DFT results

* missing oxygen atom near the interface of o-HfO2(100) on a-Al2O3, o-HfO2, d = 5.9 Å from interface 1, 3 Hf neighbours: HSE06 (remark: one site in one model; a metastable level; this method missed its lab check) vertical -1 → -2 transition level above the valence band maximum of orthorhombic HfO2 5.94 eV, Franck-Condon shift in the final state of the -1 → -2 charge transition 0.80 eV, vertical -2 → -1 transition level above the valence band maximum of orthorhombic HfO2 4.29 eV, Franck-Condon shift in the final state of the -2 → -1 charge transition 0.84 eV, ΔQ = (Σ m_i ΔR_i²)^½ between charge states -1 and -2 3.1 amu^½ Å